[HISS] YRh4Ge2 (space group P42/mnm), (001) surface, 9.6 Å film: computed E_g = 0.0 eV
[r2SCAN] Ba2LaRhO6 (space group Fm-3m), Cl substituting for O, 1 in 18: maximum local spin moment = 0.980 Bohr magnetons
[HSE06] NbRb2SeCl5 (space group I4mm), neutral Nb vacancy, 36-atom supercell, elemental reference states (remark: doubtful: it includes the strain energy of another functional's geometry): defect formation energy = 5.6 eV
[r2SCAN+SOC] AlPd3La2Si4 (space group P-4m2), neutral H interstitial, supercell of 40 atoms: DOS within ~0.4 eV of E_F = 0.306 states/eV per atom
[HSE06] GdP5 (space group P21/m): maximum local spin moment = 7.063 Bohr magnetons
[r2SCAN] Pt2Bi3Te (space group P-3), Br substituting for Te, 1 in 6: lattice parameter along the a axis = 8.103 Å, c-axis lattice parameter = 5.687 Å, doped-site bond distance d_avg, averaged over the 3 nearest neighbours = 2.663 Å, relative variation of the volume per atom = -0.356 %
[PBEsol] wurtzite zinc monosulfide (space group P63mc), Sb substituting for Zn, 5.56% Sb-doped: lattice parameter along the a axis = 3.799 Å, c-axis lattice parameter = 6.325 Å, doped-site bond distance d_avg, averaged over the 4 nearest neighbours = 2.689 Å, relative variation of the volume per atom = 2.684 %
[r2SCAN] B13C2 (space group R-3m), N substituting for B (next to 6 B), 1.92% N: DOS within ~0.4 eV of E_F = 0.140 states/eV per atom